At the r2SCAN+U level, MnSe2O5 [Pbcn] shows an rms displacement of O along the a axis at 298 K of 0.123 Å, an rms displacement of O along the b axis at 298 K of 0.109 Å and a u_rms,∥c(O, 298 K) of 0.135 Å.
According to r²SCAN, GdCu2O4 [C2/c] has an rms displacement of Gd along the a axis at 298 K of 0.066 Å, an rms displacement of Gd along the b axis at 298 K of 0.060 Å, a u_rms,∥c(Gd, 298 K) of 0.066 Å, an rms displacement of Cu along the a axis at 298 K of 0.071 Å, an rms displacement of Cu along the b axis at 298 K of 0.058 Å and a u_rms,∥c(Cu, 298 K) of 0.071 Å.
According to r2SCAN+rVV10, LaGaTe2 [P21/m] has an rms displacement of La along the a axis at 298 K of 0.092 Å, an rms displacement of La along the b axis at 298 K of 0.089 Å, a u_rms,∥c(La, 298 K) of 0.094 Å, an rms displacement of Ga along the a axis at 298 K of 0.114 Å, an rms displacement of Ga along the b axis at 298 K of 0.129 Å and a u_rms,∥c(Ga, 298 K) of 0.216 Å.
At the r²SCAN level, RbPdAlF6 [Pnma] shows an rms displacement of Al along the a axis at 298 K of 0.100 Å, an rms displacement of Al along the b axis at 298 K of 0.070 Å, a u_rms,∥c(Al, 298 K) of 0.085 Å, an rms displacement of F along the a axis at 298 K of 0.136 Å, an rms displacement of F along the b axis at 298 K of 0.135 Å and a u_rms,∥c(F, 298 K) of 0.130 Å.
According to r²SCAN, SiS2 [Pna21] has an rms displacement of Si along the a axis at 298 K of 0.091 Å, an rms displacement of Si along the b axis at 298 K of 0.096 Å, a u_rms,∥c(Si, 298 K) of 0.088 Å, an rms displacement of S along the a axis at 298 K of 0.122 Å, an rms displacement of S along the b axis at 298 K of 0.107 Å and a u_rms,∥c(S, 298 K) of 0.103 Å.
At the r²SCAN level, SrRhGe3 [I4mm] shows a u_rms,∥c(Sr, 298 K) of 0.090 Å, a 298 K rms displacement ⟨u_⊥c²⟩^(1/2) of strontium atoms of 0.093 Å, a u_rms,∥c(Rh, 298 K) of 0.074 Å, a 298 K rms displacement ⟨u_⊥c²⟩^(1/2) of rhodium atoms of 0.077 Å, a u_rms,∥c(Ge, 298 K) of 0.086 Å and a 298 K rms displacement ⟨u_⊥c²⟩^(1/2) of germanium atoms of 0.096 Å.
According to r2SCAN+U, YBiNi2O6 [R3] has a u_rms,∥c(O, 298 K) of 0.082 Å and a 298 K rms displacement ⟨u_⊥c²⟩^(1/2) of oxygen atoms of 0.076 Å.
According to r2SCAN+rVV10, V2P4S13 [P-1] has an rms displacement of S along the a axis at 298 K of 0.141 Å, an rms displacement of S along the b axis at 298 K of 0.128 Å and a u_rms,∥c(S, 298 K) of 0.134 Å.
According to r²SCAN, AgGaSiS4 [I-4] has a u_rms,∥c(Ag, 298 K) of 0.153 Å, a 298 K rms displacement ⟨u_⊥c²⟩^(1/2) of silver atoms of 0.149 Å, a u_rms,∥c(Ga, 298 K) of 0.107 Å, a 298 K rms displacement ⟨u_⊥c²⟩^(1/2) of gallium atoms of 0.100 Å, a u_rms,∥c(Si, 298 K) of 0.095 Å and a 298 K rms displacement ⟨u_⊥c²⟩^(1/2) of silicon atoms of 0.099 Å.
At the r²SCAN level, hexagonal tungsten disilicide shows a u_rms,∥c(W, 298 K) of 0.048 Å, a 298 K rms displacement ⟨u_⊥c²⟩^(1/2) of tungsten atoms of 0.045 Å, a u_rms,∥c(Si, 298 K) of 0.060 Å and a 298 K rms displacement ⟨u_⊥c²⟩^(1/2) of silicon atoms of 0.060 Å.
At the r2SCAN+U level, CaCrP2O7 [P-1] shows an rms displacement of P along the a axis at 298 K of 0.070 Å, an rms displacement of P along the b axis at 298 K of 0.067 Å, a u_rms,∥c(P, 298 K) of 0.078 Å, an rms displacement of O along the a axis at 298 K of 0.093 Å, an rms displacement of O along the b axis at 298 K of 0.090 Å and a u_rms,∥c(O, 298 K) of 0.105 Å.
According to r2SCAN+rVV10, L-antimony(III) oxyfluoride has an rms displacement of Sb along the a axis at 298 K of 0.102 Å, an rms displacement of Sb along the b axis at 298 K of 0.091 Å, a u_rms,∥c(Sb, 298 K) of 0.105 Å, an rms displacement of O along the a axis at 298 K of 0.148 Å, an rms displacement of O along the b axis at 298 K of 0.084 Å and a u_rms,∥c(O, 298 K) of 0.134 Å.
At the r2SCAN+rVV10 level, LaCuTe2 [P2/m] shows an rms displacement of La along the a axis at 298 K of 0.107 Å, an rms displacement of La along the b axis at 298 K of 0.090 Å, a u_rms,∥c(La, 298 K) of 0.098 Å, an rms displacement of Cu along the a axis at 298 K of 0.127 Å, an rms displacement of Cu along the b axis at 298 K of 0.121 Å and a u_rms,∥c(Cu, 298 K) of 0.135 Å.
According to r²SCAN, ScTaP [Pnma] has an rms displacement of P along the a axis at 298 K of 0.066 Å, an rms displacement of P along the b axis at 298 K of 0.060 Å and a u_rms,∥c(P, 298 K) of 0.067 Å.
At the r²SCAN level, Ag2ScInS4 [I-4] shows a u_rms,∥c(Ag, 298 K) of 0.203 Å, a 298 K rms displacement ⟨u_⊥c²⟩^(1/2) of silver atoms of 0.198 Å, a u_rms,∥c(Sc, 298 K) of 0.120 Å, a 298 K rms displacement ⟨u_⊥c²⟩^(1/2) of scandium atoms of 0.130 Å, a u_rms,∥c(In, 298 K) of 0.132 Å and a 298 K rms displacement ⟨u_⊥c²⟩^(1/2) of indium atoms of 0.136 Å.
According to r²SCAN, GdGaGe2O7 [P21/c] has an rms displacement of Gd along the a axis at 298 K of 0.072 Å, an rms displacement of Gd along the b axis at 298 K of 0.062 Å, a u_rms,∥c(Gd, 298 K) of 0.069 Å, an rms displacement of Ga along the a axis at 298 K of 0.069 Å, an rms displacement of Ga along the b axis at 298 K of 0.071 Å and a u_rms,∥c(Ga, 298 K) of 0.061 Å.
According to r2SCAN+U, Rb2MnU3O11 [R-3c] has a u_rms,∥c(Rb, 298 K) of 0.103 Å, a 298 K rms displacement ⟨u_⊥c²⟩^(1/2) of rubidium atoms of 0.107 Å, a u_rms,∥c(Mn, 298 K) of 0.081 Å, a 298 K rms displacement ⟨u_⊥c²⟩^(1/2) of manganese atoms of 0.090 Å, a u_rms,∥c(U, 298 K) of 0.066 Å and a 298 K rms displacement ⟨u_⊥c²⟩^(1/2) of uranium atoms of 0.063 Å.
According to r2SCAN+rVV10, Sr2CaS3 [Immm] has an rms displacement of Sr along the a axis at 298 K of 0.088 Å, an rms displacement of Sr along the b axis at 298 K of 0.087 Å, a u_rms,∥c(Sr, 298 K) of 0.089 Å, an rms displacement of Ca along the a axis at 298 K of 0.093 Å, an rms displacement of Ca along the b axis at 298 K of 0.101 Å and a u_rms,∥c(Ca, 298 K) of 0.091 Å.
According to r²SCAN, SrBi6O4(PO4)4 [P-1] has an rms displacement of P along the a axis at 298 K of 0.074 Å, an rms displacement of P along the b axis at 298 K of 0.077 Å, a u_rms,∥c(P, 298 K) of 0.079 Å, an rms displacement of O along the a axis at 298 K of 0.102 Å, an rms displacement of O along the b axis at 298 K of 0.105 Å and a u_rms,∥c(O, 298 K) of 0.102 Å.
According to r2SCAN+rVV10, Tl2Hg3S4 [C2/c] has an rms displacement of Tl along the a axis at 298 K of 0.172 Å, an rms displacement of Tl along the b axis at 298 K of 0.171 Å, a u_rms,∥c(Tl, 298 K) of 0.165 Å, an rms displacement of Hg along the a axis at 298 K of 0.168 Å, an rms displacement of Hg along the b axis at 298 K of 0.126 Å and a u_rms,∥c(Hg, 298 K) of 0.161 Å.
At the r²SCAN level, MgCr2V2S8 [Imm2] shows an rms displacement of V along the a axis at 298 K of 0.090 Å, an rms displacement of V along the b axis at 298 K of 0.105 Å, a u_rms,∥c(V, 298 K) of 0.121 Å, an rms displacement of S along the a axis at 298 K of 0.097 Å, an rms displacement of S along the b axis at 298 K of 0.091 Å and a u_rms,∥c(S, 298 K) of 0.097 Å.
According to r²SCAN, AgTaO3 (silver tantalate) [R3c] has a u_rms,∥c(Ag, 298 K) of 0.125 Å, a 298 K rms displacement ⟨u_⊥c²⟩^(1/2) of silver atoms of 0.099 Å, a u_rms,∥c(Ta, 298 K) of 0.068 Å, a 298 K rms displacement ⟨u_⊥c²⟩^(1/2) of tantalum atoms of 0.069 Å, a u_rms,∥c(O, 298 K) of 0.095 Å and a 298 K rms displacement ⟨u_⊥c²⟩^(1/2) of oxygen atoms of 0.088 Å.
According to r²SCAN, alpha-PbO2 [Pbcn] has an rms displacement of Pb along the a axis at 298 K of 0.072 Å, an rms displacement of Pb along the b axis at 298 K of 0.073 Å, a u_rms,∥c(Pb, 298 K) of 0.069 Å, an rms displacement of O along the a axis at 298 K of 0.099 Å, an rms displacement of O along the b axis at 298 K of 0.095 Å and a u_rms,∥c(O, 298 K) of 0.090 Å.
At the r²SCAN level, orthorhombic ZnGeN2 [Pna21] shows an rms displacement of Zn along the a axis at 298 K of 0.071 Å, an rms displacement of Zn along the b axis at 298 K of 0.068 Å, a u_rms,∥c(Zn, 298 K) of 0.070 Å, an rms displacement of Ge along the a axis at 298 K of 0.054 Å, an rms displacement of Ge along the b axis at 298 K of 0.054 Å and a u_rms,∥c(Ge, 298 K) of 0.054 Å.